Calculated properties

Li4PdCd3 [I4/mmm] by PBEsol, Reuss's bound at 300 K → Reuss bulk modulus at 300 K by PBEsol 38.5 GPa
Tc3As7 [Im-3m] by PBEsol, Reuss's bound at 300 K → Reuss bulk modulus at 300 K by PBEsol 159.8 GPa
Th2Pd3Ge4 [Cmcm] by PBEsol, Reuss's bound at 300 K → Reuss bulk modulus at 300 K by PBEsol 126.5 GPa
ThS2 [Fm-3m] by PBEsol, Reuss's bound at 300 K → Reuss bulk modulus at 300 K by PBEsol 93 GPa [lab value: ThS2 (Pnma): bulk modulus = 195 GPa]
Y2CO [R-3m] by PBEsol, Reuss's bound at 300 K → Reuss bulk modulus at 300 K by PBEsol 133.9 GPa
CsCl-type NdZn by PBEsol, Reuss's bound at 300 K → Reuss bulk modulus at 300 K by PBEsol 56 GPa
LiCdBi [F-43m] by PBEsol, Reuss's bound at 300 K → Reuss bulk modulus at 300 K by PBEsol 35 GPa
Zr4NbZn3 [Im-3m] by PBEsol, Reuss's bound at 300 K → Reuss bulk modulus at 300 K by PBEsol 115.5 GPa
Lu3Pd3Bi2As [P-62m] by PBEsol, Reuss's bound at 300 K → Reuss bulk modulus at 300 K by PBEsol 92.1 GPa
CdSnSb2 [P-4m2] by PBEsol, Reuss's bound at 300 K → Reuss bulk modulus at 300 K by PBEsol 41.9 GPa
KTh2Te6 [Amm2] by PBEsol, Reuss's bound at 300 K → Reuss bulk modulus at 300 K by PBEsol 25 GPa
ThAlGeSi [Cmcm] by PBEsol, Reuss's bound at 300 K → Reuss bulk modulus at 300 K by PBEsol 92 GPa